Simulation summary

| Crystal | Symmetry | System | Method | Remark | Local magnetic moment on the Fe atom in charge state +1, within its PAW sphere [μB] | Local magnetic moment on the Fe atom in charge state 0, within its PAW sphere [μB] | Local magnetic moment on the Fe atom in charge state -1, within its PAW sphere [μB] | Local magnetic moment on the Fe atom in charge state -2, within its PAW sphere [μB] | Local magnetic moment on the Fe atom in charge state -3, within its PAW sphere [μB] | Local magnetic moment on the Fe atom in charge state -4, within its PAW sphere [μB] |
|---|---|---|---|---|---|---|---|---|---|---|
| hafnia | Pca2$_{1}$ | iron dopant on a hafnium site | DFT-r2SCAN | this charge state isn't settled | 2.58 | 3.43 | 4.12 | 3.65 | 3.15 | 2.62 |